Calculated properties

Within r2SCAN meta-GGA, C_i in α-quartz silicon(IV) oxide (charge -2) (remark: such values missed their lab check) is found to have an initial-state ΔE_B(O 1s), defective minus perfect crystal, for a single atom 3.1 Å from the defect centre (lower signed value of 2 site types there) of -2.02 eV, an initial-state ΔE_B(O 1s) w.r.t. perfect crystal (one atom at r = 3.1 Å from defect center, higher-valued of 2 site types at this r) of -1.63 eV, an initial-state O 1s core-level shift ΔE_B with respect to the perfect crystal for the atom at 3.3 Å from the defect centre of -2.03 eV, an initial-state ΔE_B(O 1s), defective minus perfect crystal, for a single atom 3.5 Å from the defect centre (lower signed value of 2 site types there) of -1.85 eV, an initial-state ΔE_B(O 1s) w.r.t. perfect crystal (one atom at r = 3.5 Å from defect center, higher-valued of 2 site types at this r) of -1.72 eV and an initial-state O 1s core-level shift ΔE_B with respect to the perfect crystal for the atom at 4.0 Å from the defect centre of -2.96 eV.
Cu on Zn's site next to a vacancy of O in wurtzite ZnO (space group P63mc) (charge -1) was studied in r2SCAN meta-GGA (remark: such values missed their lab check), where its O 1s ΔBE (initial state, defective minus perfect crystal, 3-atom average at 2.6 Å from the defect center) equals -0.75 eV, its initial-state O 1s core-level shift ΔE_B with respect to the perfect crystal for the atom at 3.1 Å from the defect centre equals -0.51 eV, its O 1s ΔBE (initial state, defective minus perfect crystal, 4-atom average at 3.3 Å from the defect center) equals -0.45 eV, its O 1s ΔBE (initial state, defective minus perfect crystal, 2-atom average at 3.6 Å from the defect center) equals -0.40 eV and its O 1s ΔBE (initial state, defective minus perfect crystal, 2-atom average at 3.7 Å from the defect center) equals -0.37 eV.
Within r2SCAN meta-GGA, Ge on Zr's site next to interstitial F in monoclinic ZrO2 (space group P21/c) (charge -3) (remark: such values missed their lab check) is found to have an initial-state ΔE_B(O 1s) w.r.t. perfect crystal (one atom at r = 3.2 Å from defect center, higher-valued of 2 site types at this r) of -0.46 eV, an initial-state ΔE_B(O 1s), defective minus perfect crystal, for a single atom 3.6 Å from the defect centre (lower signed value of 2 site types there) of -0.95 eV, an initial-state ΔE_B(O 1s) w.r.t. perfect crystal (one atom at r = 3.6 Å from defect center, higher-valued of 2 site types at this r) of -0.70 eV, an initial-state ΔE_B(O 1s), defective minus perfect crystal, for a single atom 3.8 Å from the defect centre (lower signed value of 2 site types there) of -0.93 eV, an initial-state ΔE_B(O 1s) w.r.t. perfect crystal (one atom at r = 3.8 Å from defect center, higher-valued of 2 site types at this r) of -0.60 eV and an initial-state O 1s core-level shift ΔE_B with respect to the perfect crystal for the atom at 4.1 Å from the defect centre of -0.65 eV.
Within r2SCAN meta-GGA, C on O's site next to C on O's site in alpha-Al2O3 (space group R-3c) (charge -2) (remark: such values missed their lab check) is found to have an initial-state O 1s core-level shift ΔE_B with respect to the perfect crystal for the atom at 2.5 Å from the defect centre of -1.93 eV, an O 1s ΔBE (initial state, defective minus perfect crystal, 3-atom average at 2.6 Å from the defect center) of -1.15 eV, an initial-state O 1s core-level shift ΔE_B with respect to the perfect crystal for the atom at 3.1 Å from the defect centre of -0.90 eV, an initial-state ΔE_B(O 1s), defective minus perfect crystal, for a single atom 3.5 Å from the defect centre (lower signed value of 2 site types there) of -1.04 eV and an initial-state ΔE_B(O 1s) w.r.t. perfect crystal (one atom at r = 3.5 Å from defect center, higher-valued of 2 site types at this r) of -0.91 eV.
N_O in rhombohedral perovskite lanthanum aluminium oxide (charge +3) was studied in r2SCAN meta-GGA (remark: such values missed their lab check), where its initial-state O 1s core-level shift ΔE_B with respect to the perfect crystal for the atom at 1.8 Å from the defect centre equals 2.89 eV, its initial-state O 1s core-level shift ΔE_B with respect to the perfect crystal for the atom at 2.1 Å from the defect centre equals 2.83 eV, its initial-state O 1s core-level shift ΔE_B with respect to the perfect crystal for the atom at 2.7 Å from the defect centre equals 0.69 eV, its initial-state ΔE_B(O 1s), defective minus perfect crystal, for a single atom 2.8 Å from the defect centre (lower signed value of 2 site types there) equals 0.44 eV, its initial-state ΔE_B(O 1s) w.r.t. perfect crystal (one atom at r = 2.8 Å from defect center, higher-valued of 2 site types at this r) equals 0.82 eV and its initial-state O 1s core-level shift ΔE_B with respect to the perfect crystal for the atom at 2.9 Å from the defect centre equals 0.56 eV.
The Al_Ti-F_O complex in anatase titanium(IV) oxide (space group I4_1/amd, No. 141) (charge 0) was studied in r2SCAN meta-GGA (remark: such values missed their lab check), where its initial-state O 1s core-level shift ΔE_B with respect to the perfect crystal for the atom at 3.6 Å from the defect centre equals 0.00 eV, its initial-state O 1s core-level shift ΔE_B with respect to the perfect crystal for the atom at 4.4 Å from the defect centre equals 0.22 eV and its initial-state O 1s core-level shift ΔE_B with respect to the perfect crystal for the atom at 4.8 Å from the defect centre equals 0.27 eV.
Within r2SCAN meta-GGA, the O_i-O_i complex in monoclinic hafnium(IV) oxide (charge -2) (remark: such values missed their lab check) is found to have an initial-state ΔE_B(O 1s), defective minus perfect crystal, for a single atom 3.0 Å from the defect centre (lower signed value of 2 site types there) of -0.64 eV, an initial-state ΔE_B(O 1s) w.r.t. perfect crystal (one atom at r = 3.0 Å from defect center, higher-valued of 2 site types at this r) of -0.58 eV, an initial-state O 1s core-level shift ΔE_B with respect to the perfect crystal for the atom at 3.1 Å from the defect centre of -0.27 eV, an initial-state O 1s core-level shift ΔE_B with respect to the perfect crystal for the atom at 3.3 Å from the defect centre of -0.31 eV and an initial-state O 1s core-level shift ΔE_B with respect to the perfect crystal for the atom at 3.5 Å from the defect centre of -0.36 eV.
Se_O in cubic diindium trioxide (charge +2) was studied in r2SCAN meta-GGA (remark: such values missed their lab check), where its O 1s ΔBE (initial state, defective minus perfect crystal, 2-atom average at 3.4 Å from the defect center) equals 0.76 eV, its initial-state O 1s core-level shift ΔE_B with respect to the perfect crystal for the atom at 3.5 Å from the defect centre equals 0.97 eV and its initial-state O 1s core-level shift ΔE_B with respect to the perfect crystal for the atom at 3.9 Å from the defect centre equals 1.16 eV.
Within r2SCAN meta-GGA, the v_Mg-v_O complex in B1 magnesium monoxide (charge 0) (remark: such values missed their lab check) is found to have an O 1s ΔBE (initial state, defective minus perfect crystal, 4-atom average at 2.5 Å from the defect center) of -0.66 eV, an initial-state O 1s core-level shift ΔE_B with respect to the perfect crystal for the atom at 3.3 Å from the defect centre of -0.95 eV and an initial-state O 1s core-level shift ΔE_B with respect to the perfect crystal for the atom at 3.7 Å from the defect centre of 0.39 eV.
Within r2SCAN meta-GGA, Pb_Ga in beta-gallium sesquioxide (space group C2/m, No. 12) (charge +1, on the Ga site with 6 O at 1.94 to 2.07 Å) (remark: such values missed their lab check) is found to have an initial-state ΔE_B(O 1s), defective minus perfect crystal, for a single atom 2.1 Å from the defect centre (lower signed value of 2 site types there) of 0.76 eV, an initial-state O 1s core-level binding energy shift relative to the pristine crystal, averaged over 2 atoms at 2.1 Å from the defect center (higher value of 2 inequivalent site types at that distance) of 0.92 eV, an O 1s ΔBE (initial state, defective minus perfect crystal, 3-atom average at 2.2 Å from the defect center) of 0.74 eV and an initial-state O 1s core-level shift ΔE_B with respect to the perfect crystal for the atom at 3.3 Å from the defect centre of 0.57 eV.
The Sn_Ga-v_Zn complex in indium gallium zinc oxide (InGaZnO4) (space group P2/m, No. 10) (Ga and Zn ordered in rows, charge -1) was studied in r2SCAN meta-GGA (remark: such values missed their lab check), where its initial-state ΔE_B(O 1s), defective minus perfect crystal, for a single atom 3.4 Å from the defect centre (lower signed value of 2 site types there) equals -1.14 eV, its initial-state ΔE_B(O 1s) w.r.t. perfect crystal (one atom at r = 3.4 Å from defect center, higher-valued of 2 site types at this r) equals 0.05 eV and its initial-state O 1s core-level shift ΔE_B with respect to the perfect crystal for the atom at 3.6 Å from the defect centre equals -0.51 eV.
Within r2SCAN meta-GGA, the F_O-N_O complex in ordered Hf0.5Zr0.5O2 (space group Pc, No. 7) (polar orthorhombic phase, Hf and Zr in alternate (001) planes, charge 0, on the O site with 2 Zr at 2.04 to 2.16 Å and 1 Hf at 2.13 Å and the O site with 2 Hf at 2.12 to 2.24 Å and 2 Zr at 2.15 to 2.26 Å) (remark: such values missed their lab check) is found to have an initial-state O 1s core-level shift ΔE_B with respect to the perfect crystal for the atom at 3.5 Å from the defect centre of 0.05 eV, an initial-state O 1s core-level shift ΔE_B with respect to the perfect crystal for the atom at 3.8 Å from the defect centre of 0.06 eV, an initial-state O 1s core-level shift ΔE_B with respect to the perfect crystal for the atom at 4.7 Å from the defect centre of -0.13 eV, an initial-state O 1s core-level shift ΔE_B with respect to the perfect crystal for the atom at 4.8 Å from the defect centre of 0.13 eV, an initial-state O 1s core-level shift ΔE_B with respect to the perfect crystal for the atom at 5.3 Å from the defect centre of -0.11 eV and an initial-state O 1s core-level shift ΔE_B with respect to the perfect crystal for the atom at 5.4 Å from the defect centre of 0.25 eV.
The N_O-v_O complex in rutile germanium(IV) oxide (charge -1) was studied in r2SCAN meta-GGA (remark: such values missed their lab check), where its initial-state O 1s core-level shift ΔE_B with respect to the perfect crystal for the atom at 2.6 Å from the defect centre equals -0.27 eV, its initial-state O 1s core-level shift ΔE_B with respect to the perfect crystal for the atom at 2.7 Å from the defect centre equals -0.43 eV, its initial-state Ge 2p core-level shift ΔE_B with respect to the perfect crystal for the atom at 2.7 Å from the defect centre equals -0.61 eV, its initial-state O 1s core-level shift ΔE_B with respect to the perfect crystal for the atom at 2.9 Å from the defect centre equals -0.01 eV, its initial-state Ge 2p core-level shift ΔE_B with respect to the perfect crystal for the atom at 2.9 Å from the defect centre equals -0.54 eV and its initial-state O 1s core-level shift ΔE_B with respect to the perfect crystal for the atom at 3.3 Å from the defect centre equals -0.29 eV.